First-principles data

PBEsol+DMFT run on Rb2CrF5 [P4/mmm, No. 123], neutral F vacancy (VF) (5-fold site), 32-atom simulation cell finished: largest long-lived d-shell local moment in the paramagnetic state = 3.889 μ_B, highest instantaneous on-site magnetic moment of the d electrons = 3.926 μ_B
PBEsol+DMFT run on CrBO4 [I-4], (100) surface, 4.6 Å film finished: largest long-lived d-shell local moment in the paramagnetic state = 1.005 μ_B, highest instantaneous on-site magnetic moment of the d electrons = 1.810 μ_B, quasiparticle mass enhancement factor m*/mb = 3.385
PBEsol+DMFT run on La2FeSnO6 [R-3, No. 148], Y atom occupying a La lattice site (YLa), site fraction 1/6 (remark: not the ground state) finished: largest long-lived d-shell local moment in the paramagnetic state = 3.834 μ_B, highest instantaneous on-site magnetic moment of the d electrons = 3.860 μ_B
PBEsol+DMFT run on Pd4Pt4Sn [I4/mmm, No. 139] finished: largest long-lived d-shell local moment in the paramagnetic state = 0.058 μ_B, highest instantaneous on-site magnetic moment of the d electrons = 0.726 μ_B, quasiparticle mass enhancement factor m*/mb = 1.050
PBEsol+DMFT run on CuAl2-type FeGe2, Mo atom occupying a Ge lattice site (MoGe), site fraction 1/16 finished: largest long-lived d-shell local moment in the paramagnetic state = 1.056 μ_B, highest instantaneous on-site magnetic moment of the d electrons = 1.954 μ_B
PBEsol+DMFT run on HfVS2Se2, Bi atom occupying a vanadium lattice site (Bi_{V}) in a sheet, site fraction 1/6 finished: largest long-lived d-shell local moment in the paramagnetic state = 1.150 μ_B, highest instantaneous on-site magnetic moment of the d electrons = 1.988 μ_B
PBEsol+DMFT run on Pt5NiCu6 [Immm, No. 71] finished: largest long-lived d-shell local moment in the paramagnetic state = 0.608 μ_B, highest instantaneous on-site magnetic moment of the d electrons = 1.032 μ_B, quasiparticle mass enhancement factor m*/mb = 1.281
PBEsol+DMFT run on Nb2MnFe2Al [Cmcm, No. 63] finished: largest long-lived d-shell local moment in the paramagnetic state = 1.568 μ_B, highest instantaneous on-site magnetic moment of the d electrons = 2.482 μ_B, quasiparticle mass enhancement factor m*/mb = 2.694
PBEsol+DMFT run on HMnOCl [Cmc21], Al substituting for Mn, 1 in 8 finished: largest long-lived d-shell local moment in the paramagnetic state = 4.869 μ_B, highest instantaneous on-site magnetic moment of the d electrons = 4.882 μ_B
PBEsol+DMFT run on Rh2Ni3 [R-3m, No. 166] finished: largest long-lived d-shell local moment in the paramagnetic state = 0.310 μ_B, highest instantaneous on-site magnetic moment of the d electrons = 1.288 μ_B, quasiparticle mass enhancement factor m*/mb = 1.792
PBEsol+DMFT run on Zr2NbCN2 [I4/mmm], (001) surface, 13.7 Å film finished: largest long-lived d-shell local moment in the paramagnetic state = 0.105 μ_B, highest instantaneous on-site magnetic moment of the d electrons = 1.649 μ_B, quasiparticle mass enhancement factor m*/mb = 1.047
PBEsol+DMFT run on Ba3Hf2MnO9 [P-3m1] finished: largest long-lived d-shell local moment in the paramagnetic state = 2.981 μ_B, highest instantaneous on-site magnetic moment of the d electrons = 3.181 μ_B
PBEsol+DMFT run on BaSrRu2O6 [I-42m, No. 121] finished: largest long-lived d-shell local moment in the paramagnetic state = 1.129 μ_B, highest instantaneous on-site magnetic moment of the d electrons = 1.815 μ_B, quasiparticle mass enhancement factor m*/mb = 2.377
PBEsol+DMFT run on Ti2SiN [P6_3/mmc, No. 194], Bi atom occupying a Si lattice site (BiSi), site fraction 1/8 finished: largest long-lived d-shell local moment in the paramagnetic state = 0.108 μ_B, highest instantaneous on-site magnetic moment of the d electrons = 1.568 μ_B
PBEsol+DMFT run on hexagonal close-packed Ni, Ir at a substitutional site (IrNi), with 4.17% iridium finished: largest long-lived d-shell local moment in the paramagnetic state = 0.367 μ_B, highest instantaneous on-site magnetic moment of the d electrons = 1.046 μ_B
PBEsol+DMFT run on MnPd4 [I4/m, No. 87] (remark: not the ground state) finished: largest long-lived d-shell local moment in the paramagnetic state = 4.100 μ_B, highest instantaneous on-site magnetic moment of the d electrons = 4.176 μ_B
PBEsol+DMFT run on LaMn2BSi2 [P4/mmm], neutral Si-on-Mn antisite, 24-atom cell finished: largest long-lived d-shell local moment in the paramagnetic state = 1.153 μ_B, highest instantaneous on-site magnetic moment of the d electrons = 2.158 μ_B
PBEsol+DMFT run on ScNiSn(110) surface [F-43m, No. 216], 4.3 Å thick film finished: largest long-lived d-shell local moment in the paramagnetic state = 0.064 μ_B, highest instantaneous on-site magnetic moment of the d electrons = 0.986 μ_B, quasiparticle mass enhancement factor m*/mb = 1.080
PBEsol+DMFT run on MgMnSi [P4/nmm, No. 129], neutral Mn vacancy (VMn), 24-atom simulation cell finished: largest long-lived d-shell local moment in the paramagnetic state = 2.164 μ_B, highest instantaneous on-site magnetic moment of the d electrons = 2.723 μ_B
PBEsol+DMFT run on Zr2VTe4(110) surface [C2/m, No. 12], 11.2 Å thick film finished: largest long-lived d-shell local moment in the paramagnetic state = 3.139 μ_B, highest instantaneous on-site magnetic moment of the d electrons = 3.309 μ_B
PBEsol+DMFT run on Cs2NbBr2I4(110) surface [C2/m, No. 12], 6.8 Å thick film finished: largest long-lived d-shell local moment in the paramagnetic state = 0.990 μ_B, highest instantaneous on-site magnetic moment of the d electrons = 1.718 μ_B
PBEsol+DMFT run on full-Heusler Co2MnGa, Zn atom occupying a Mn lattice site (ZnMn), site fraction 1/8 finished: largest long-lived d-shell local moment in the paramagnetic state = 3.343 μ_B, highest instantaneous on-site magnetic moment of the d electrons = 3.547 μ_B
PBEsol+DMFT run on Ti [P6/mmm, No. 191], La at a substitutional site (LaTi) (14-fold site), with 11.1% lanthanum finished: largest long-lived d-shell local moment in the paramagnetic state = 0.232 μ_B, highest instantaneous on-site magnetic moment of the d electrons = 1.700 μ_B
PBEsol+DMFT run on Fe3GeTe2 [P6_3/mmc, No. 194], neutral Fe vacancy (VFe) (10-fold site), 36-atom simulation cell finished: largest long-lived d-shell local moment in the paramagnetic state = 2.411 μ_B, highest instantaneous on-site magnetic moment of the d electrons = 2.662 μ_B
PBEsol+DMFT run on Cd4FeOTe3Se [P1] finished: largest long-lived d-shell local moment in the paramagnetic state = 3.233 μ_B, highest instantaneous on-site magnetic moment of the d electrons = 3.300 μ_B
PBEsol+DMFT run on Ir2Rh [I4/mmm, No. 139] finished: largest long-lived d-shell local moment in the paramagnetic state = 0.099 μ_B, highest instantaneous on-site magnetic moment of the d electrons = 1.288 μ_B, quasiparticle mass enhancement factor m*/mb = 1.059
PBEsol+DMFT run on LiNbFeSn(110) surface [F-43m, No. 216], 8.6 Å thick film finished: largest long-lived d-shell local moment in the paramagnetic state = 1.570 μ_B, highest instantaneous on-site magnetic moment of the d electrons = 2.193 μ_B, quasiparticle mass enhancement factor m*/mb = 2.587
PBEsol+DMFT run on CdSiP2 chalcopyrite, Ni atom occupying a Cd lattice site (NiCd), site fraction 1/10 finished: largest long-lived d-shell local moment in the paramagnetic state = 0.182 μ_B, highest instantaneous on-site magnetic moment of the d electrons = 0.903 μ_B
PBEsol+DMFT run on Ga2V2O7 [C2/m, No. 12] finished: largest long-lived d-shell local moment in the paramagnetic state = 0.718 μ_B, highest instantaneous on-site magnetic moment of the d electrons = 1.601 μ_B, quasiparticle mass enhancement factor m*/mb = 2.321
PBEsol+DMFT run on Mn5Al [Cmmm], (100) surface, 3.9 Å film finished: largest long-lived d-shell local moment in the paramagnetic state = 2.391 μ_B, highest instantaneous on-site magnetic moment of the d electrons = 2.957 μ_B
PBEsol+DMFT run on Ti2Pt3Zn2(0001) surface [R-3m, No. 166], 6.6 Å thick film finished: largest long-lived d-shell local moment in the paramagnetic state = 0.127 μ_B, highest instantaneous on-site magnetic moment of the d electrons = 1.598 μ_B, quasiparticle mass enhancement factor m*/mb = 1.105
PBEsol+DMFT run on MoRh2Zn [P4/mmm, No. 123] finished: largest long-lived d-shell local moment in the paramagnetic state = 0.063 μ_B, highest instantaneous on-site magnetic moment of the d electrons = 1.783 μ_B, quasiparticle mass enhancement factor m*/mb = 1.130